Calculated properties

SCAN gives SnO2 [P42/nmc, #137] a CBM effective mass of 0.18 mₑ. When SnO2 (P42/mnm) is measured, the electron mass is 0.3 m_e (density-of-states).

PBEsol gives KLaZr2O6 [I-42m, #121] (-1.2% biaxial strain in the (001) plane) a CBM effective mass of 1.23 mₑ.

LDA predicts that ordered Sn0.25Si0.75O2 [C2/m, #12] has a CBM effective mass of 0.35 mₑ.

PBE gives willemite-II Si3N4 [I-43d, #220] (+1.6% uniaxial strain along [001]) (remark: doubtful: the k-points may have missed a band edge, or a crossing of bands) a CBM effective mass of 0.72 mₑ. In the lab, Si3N4 (amorphous) shows an electron mass of 0.5 m_e (film, approximate value).

PBEsol gives ScLuAl2O6 [Pmma, #51] a CBM effective mass of 1.44 mₑ.

mBJ gives LiBiSn2O6 [P4/mmm, #123] a CBM effective mass of 0.40 mₑ.

PBE+D3(BJ) predicts that a sheet of Al4TeSe2S (+4% uniaxial strain in its plane, at right angles to a shortest lattice vector) has a CBM effective mass of 0.55 mₑ.

PBE gives InScO3 [R3c, #161] a CBM effective mass of 0.40 mₑ.

r²SCAN gives Pb4Sb2S5Te2 [R-3m, #166] (-2.4% uniaxial strain along [1-100]) (remark: doubtful) a CBM effective mass of 0.13 mₑ.

PBEsol predicts that Al2BP3 [P3m1] has a CBM effective mass of 0.35 mₑ.

PBE predicts that SnSi5Ge6 [Pm] (remark: doubtful: the gap is so narrow that the bands may be inverted) has a CBM effective mass of 0.14 mₑ.

PBE gives ordered InGa0.5Al0.5O3 [R3, #146] (+1.6% biaxial strain in the (0001) plane, other dimensions held) a CBM effective mass of 0.19 mₑ.